HSE06-D3(BJ)//r2SCAN+rVV10 predicts that the etch step (*NH)(*O)2SiF + HCl(g) → (*O)2SiClF···*NH2 (HCl adding across the Si-N back bond; NH in place of one of the site's O neighbours) on OH-covered SiO2 (101) surface (α-cristobalite model) with 4.9 (Si-O)3Si-OH groups per nm² (1.63 nm² cell) (remark: not checked against measurements) has an adsorption energy before reaction (negative if bound) of -0.37 eV, a reaction energy (from the separated reactants to the product) of 0.26 eV and a reaction energy (from the separated reactants to the product, at the best site found) of 0.05 eV.

HSE06-D3(BJ)//r2SCAN+rVV10 predicts that the reaction Ge2H6(g) → GeH3* + GeH3* (dissociative adsorption; the two halves go to facing atoms of two dimer rows) at whichever two nearby dimer atoms give the lowest path (bare Ge and bare Ge) on clean Ge-terminated Si(001)-(2×1) (three Ge layers) (2.36 nm² cell) (remark: not checked against measurements) has an adsorption energy before reaction (negative if bound) of -0.77 eV, a reaction energy (from the separated reactants to the product) of -1.61 eV and a reaction energy (from the separated reactants to the product, at the best site found) of -2.15 eV.

r2SCAN+rVV10 predicts that the etch step (*Si)2(*SiCl)SiCl + MeOH(g) → (*Si)2(*SiCl)Si(OCH3) + HCl(g) (MeOH replacing Cl) on Cl-Si(100) surface (2×1, 1 Cl on each dimer atom) (1.18 nm² cell) (remark: not checked against measurements) has an adsorption energy before reaction (negative if bound) of -0.20 eV, a reaction energy (from the separated reactants to the separated products) of 0.04 eV, a reaction energy (from the separated reactants to the adsorbed products, before desorption) of 0.03 eV and a desorption energy of the gaseous product of 0.01 eV.

r2SCAN+rVV10 gives the etch step (*C)3SiH + NF2(g) → (*C)3Si• + NHF2(g) (NF2• taking H) on H-terminated 4H-SiC(0001) (one H per surface Si atom) (0.98 nm² cell) (remark: not checked against measurements; on the hexagonally stacked one of this polytype's two terraces) an adsorption energy before reaction (negative if bound) of -0.11 eV, a reaction energy (from the separated reactants to the separated products) of 0.70 eV, a reaction energy (from the separated reactants to the adsorbed products, before desorption) of 0.45 eV and a desorption energy of the gaseous product of 0.25 eV.

ωB97M-V//r2SCAN+rVV10 predicts that the reaction N-H* + SiH2I2 → N-SiH2I* + HI (first ligand exchange) on β-Si3N4(0001) bearing 6.0 NH2 groups and 6.0 NH groups per nm² (1.50 nm² cell) (remark: not checked against measurements) has an adsorption energy before reaction (negative if bound) of -0.69 eV, a reaction energy (from the separated reactants to the separated products) of -0.23 eV, a reaction energy (from the separated reactants to the adsorbed products, before desorption) of -1.07 eV and a desorption energy of the gaseous product of 0.84 eV.

RPBE//r2SCAN+rVV10 predicts that the reaction GeH2(g) + Cl* → GeH2Cl* (insertion in a surface bond) at a surface Ge atom on Cl-covered Ge(001)-2×1 (2.56 nm² cell) (remark: not checked against measurements) has an adsorption energy before reaction (negative if bound) of -0.50 eV and a reaction energy (from the separated reactants to the product) of -1.60 eV.